Computed values

Q: What does binary-encounter-Bethe (BEB) theory on Hartree-Fock orbitals with an ωB97M-V threshold give for gaseous BMe(OMe) (name: methoxo(methyl)boron) (remark: not checked against measurements)?
A: The σ_ion (total, electron impact, 50 eV) is 8.43 Å², the σ_ion (total, electron impact, 70 eV) is 9.05 Å², the σ_ion (total, electron impact, 100 eV) is 8.90 Å², the σ_ion (total, electron impact, 200 eV) is 7.16 Å², the σ_ion (total, electron impact, 500 eV) is 4.25 Å² and the σ_ion (total, electron impact, 1000 eV) is 2.59 Å².

Q: What does scalar-relativistic MP2 give for the niobium–silver neutral-atom pair in isolation (lowest-energy electronic solution found, vs. two non-interacting atoms) (remark: not checked against measurements)?
A: The interaction potential at an internuclear distance of 0.45 Å is 3810.5 eV, the interaction potential at an internuclear distance of 0.5 Å is 2786.9 eV, the interaction potential at an internuclear distance of 0.6 Å is 1596.7 eV, the interaction potential at an internuclear distance of 0.7 Å is 947.2 eV, the interaction potential at an internuclear distance of 0.8 Å is 556.2 eV and the interaction potential at an internuclear distance of 0.9 Å is 330.9 eV.

Task: estimate the DFT (r2SCAN) result for the (213̄4) twin boundary in A3 Zr (remark: not checked against measurements; r2SCAN puts another bulk phase lower; may depend on the cell's size; the boundary is a wide layer).
Answer: W_sep 3.10 J m⁻²

Task: estimate the transition-state theory on ωB97M-V//r2SCAN+rVV10 result for the reaction OH* + Hthd → thd* + H2O (Hthd = 2,2,6,6-tetramethyl-3,5-heptanedione (enol)) on amorphous Al2O3 with 7.2 OH per nm² (2.22 nm² cell, gas at 10 Pa) (remark: r2SCAN+rVV10 missed its lab check on sticking probabilities; one patch of a glass that a learned potential made; the slab has a lower form).
Answer: Arrhenius E_a of the reaction from the adsorbed state at 250 °C 0.58 eV, common logarithm of the forward reaction rate coefficient (per second, from the adsorbed state) at 250 °C 6.5, base-10 logarithm of the reverse rate coefficient in s⁻¹ at 250 °C 9.0 and log10 of the reaction probability per surface collision at 250 °C 0.0

Task: estimate the DFT (r2SCAN) result for a Si dangling bond (backed by two N and one O) with added O near the interface of SiO2 on Si3N4 (in the amorphous Si₃N₄, 0.7 Å away from interface 2) (remark: one site in one model; shallow levels aren't counted; a lower structure may be missing; the passivant also bonds to other atoms; probably a metastable form).
Answer: equilibrium charge state over the entire bandgap of amorphous Si₃N₄ -1 e

Task: estimate the PBEsol at r2SCAN's lattice result for a pair made of substitutional Hf on the Si site and substitutional P on the Si site (HfSi–PSi) in β-trisilicon tetranitride (charge -3, C1 symmetry, atom: the defect's P, with 2 N as neighbours) (remark: further local modes may be missing).
Answer: Einstein frequency along the stiffest axis (all other atoms fixed) 399 cm-1

Task: estimate the r2SCAN+rVV10 on rescaled rev-vdW-DF2 geometries result for one O atom filling a single Ta vacancy 0.8 Å beneath the Si-terminated (101̄2) facet of TaSi₂ (O displaced from the lattice site after relaxation) (remark: the same calculation in rev-vdW-DF2 missed its lab check on pure metals; a host atom moved far off its site; metastable, as a structure with a displaced host atom lies lower).
Answer: energy to replace one tantalum atom with oxygen, using gaseous H₂O minus H₂ as the source and solid tantalum as the sink 1.84 eV and energy change on moving the impurity to this site from an equivalent site 4.2 Å below the surface -2.37 eV

Task: estimate the r2SCAN + defect scattering theory result for substitutional vanadium on the Si site in orthorhombic TiSi₂ (titanium disilicide) (#70) (a < b < c) (remark: not checked against measurements).
Answer: orientationally averaged specific residual resistivity (dilute limit) 25.6 μΩ cm per at.%, Δρ_0,a/c in the dilute limit 25.0 μΩ cm per at.%, specific residual resistivity along the b axis (dilute limit) 26.0 μΩ cm per at.% and specific residual resistivity along the c axis (dilute limit) 25.7 μΩ cm per at.%

Q: What does harmonic transition-state theory on optB88-vdW//rev-vdW-DF2 give for the reaction Co(CH3NC(CH3)NCH2)* → Co* + CH3NC(CH3)NCH2* on Co/Si-terminated CoSi(100) (remark: the same calculation in rev-vdW-DF2 missed its lab check on barriers)?
A: The log10 of the forward rate constant in s⁻¹ at 200 °C is 4.4, the log10 of the forward rate constant in s⁻¹ at 300 °C is 5.8, the log10 of the forward rate constant in s⁻¹ at 400 °C is 6.7 and the log10(k_rev/s⁻¹) at 300 °C, per site at unit coverages is 7.6.

Task: estimate the B2GP-PLYP-D3(BJ)//ωB97X-D3(BJ) result for the gas-phase dissociative ionization e⁻ + CoCl(tmeda) → Co(tmeda)⁺ + Cl + 2 e⁻ (tmeda: tetramethylethylenediamine) (remark: not checked against measurements).
Answer: thermodynamic threshold (T = 0 K) 9.43 eV

Task: estimate the LAK on r2SCAN geometries result for a Ga atom (bonded to 4 O; 2.70 Å from the defect) at interstitial H (charge -1; as a hydroxyl; nearest metals Ga at 2.4 Å, Ga at 2.7 Å, Ga at 2.8 Å, Ga at 2.9 Å and Ga at 3.1 Å) in amorphous Ga2O3 (remark: such values missed their lab check; a learned potential made the glass; metals trap two of the electrons, and in HSE06 such forms are almost never as stable as charge +1; the sign means little, as η is near 1).
Answer: quadrupole interaction constant C_Q of the ⁷¹Ga nucleus -29.0 MHz

Task: estimate the r2SCAN+rVV10 result for one CO molecule in amorphous SiOCN with 11% H (modelled as Si40O40N18C10H14) (at one cell's lowest site, centred 3.15 Å from the nearest atom of the undisturbed glass, closest contact O to H 2.95 Å, at rest) (remark: the glass is a bond-switching model; for the intact gas, which may also react with the glass).
Answer: rigid-host harmonic ω_max of the guest 2180 cm-1, 2nd highest guest harmonic frequency in the frozen-host approximation 120 cm-1, harmonic vibrational frequency of the guest's 3rd highest mode with the glass atoms frozen 100 cm-1, 4th highest harmonic frequency from the guest-only partial Hessian 60 cm-1, 5th highest harmonic frequency from the guest-only partial Hessian 40 cm-1 and 6th highest harmonic frequency from the guest-only partial Hessian 40 cm-1

Task: estimate the RPBE-D3//r2SCAN+rVV10 result for 2,2,6,6-tetramethyl-3,5-heptanedione (enol) adsorbed on Si(100)-(2×1), with one H on each dimer atom (coverage 0.42 per nm², reacted: C11H21O2 (with H from the surface, on Si)) (remark: not checked against measurements; other products may be lower).
Answer: adsorption energy with surface reaction, referenced to the gas-phase molecule (exothermic negative) -1.00 eV

Q: What does HSE06 on r2SCAN geometries give for an O atom (bonded to 1 In, 1 Ga and 1 Zn at 1.81 to 2.09 Å) in InGaZnO₄ in a low-density amorphous state at 5.24 g/cm³ (undefected host, quenched structure no. 5) (remark: such values missed their lab check; a learned potential made the glass)?
A: The oxygen-17 quadrupolar coupling C_Q is 4.39 MHz.

Task: estimate the DFT (r2SCAN) result for a free-standing 0.63 nm thick (110) film of RuAl (Pm-3m) (3 atomic layers, with 7.9 H atoms/nm² adsorbed in an ordered layer on the top face) (remark: magnetic here, unlike the bulk, perhaps spuriously).
Answer: optimized spacing between layers 1 and 2, counted from the top surface 2.107 Å and optimized spacing between layers 2 and 3, counted from the top surface 2.081 Å

Q: What does RPBE on rescaled r2SCAN geometries give for B trapped at a vacancy in Ir (Fm-3m) (B next to 5 Ir) (remark: not checked against measurements)?
A: The interstitial B–vacancy binding energy without zero-point correction (positive = attractive) is 0.93 eV and the vacancy trap binding energy for the boron interstitial (attraction positive, r2SCAN ZPVE included) is 0.96 eV.